Simulation summary

With DFT-r2SCAN, we obtain for yttrium orthoarsenate (YAsO₄) (space group P2₁/c, No. 14) a κ_lat along the a axis at 300 K from the phonon Boltzmann equation in r2SCAN of 3.10 W/(m K), a lattice thermal conductivity along the b axis at 300 K (BTE, r2SCAN) of 3.01 W/(m K), a c-axis lattice thermal conductivity at 300 K from the Boltzmann transport equation with r2SCAN of 3.34 W/(m K), a κ-weighted median phonon MFP (r2SCAN, BTE, 300 K) of 11.3 nm, an average lattice thermal conductivity κL at 300 K without isotope scattering (Boltzmann transport equation, r2SCAN) of 3.15 W/(m K) and a four-phonon scattering rate of heat-carrying phonons normalized to their total rate at 300 K (Boltzmann equation, r2SCAN functional) of 7.0 %.
Calculations on barium perrhenate (BaRe₂O₈) (space group P31m, No. 157) with DFT-r2SCAN (remark: without LO-TO splitting) yield a highest optical phonon frequency at Γ of 1024 cm⁻¹.